First-principles data

O-substituted Si3Ge (P-4m2, 2.08% of Si atoms replaced, dopant density 7.5×10²⁰ cm⁻³), ordered alloy, periodic array of neutral dopants, site beside 2 Si and 2 Ge, at the undoped r2SCAN lattice, site symmetry mm2, no spin-orbit coupling; HSE06 on r²SCAN geometries (remark: not checked against measurements); energy of the conduction-band valley on the Γ→Z line at 0.33 of its length relative to the CB minimum, undoped host 0.179 eV
Sb-substituted Si3Ge (P-4m2, 0.521% of Si atoms replaced, dopant density 1.9×10²⁰ cm⁻³), ordered alloy, periodic array of neutral dopants, site beside 2 Si and 2 Ge, at the undoped r2SCAN lattice, site symmetry mm2, no spin-orbit coupling; LAK on r²SCAN geometries (remark: not checked against measurements; another form is close in energy, and other methods may prefer it); energy of the conduction-band valley on the Γ→Z line at 0.33 of its length relative to the CB minimum, undoped host 0.156 eV; doped-minus-undoped energy of the conduction valley at 0.33 of the way from Γ to Z relative to the conduction band edge 0.000 eV
Ti-substituted Si3Ge (P-4m2, 6.25% of Ge atoms replaced, dopant density 7.5×10²⁰ cm⁻³), ordered alloy, periodic array of neutral dopants, at the undoped r2SCAN lattice, no spin-orbit coupling; TASK on r²SCAN geometries (remark: not checked against measurements); energy of the conduction-band valley on the Γ→Z line at 0.33 of its length relative to the CB minimum, undoped host 0.254 eV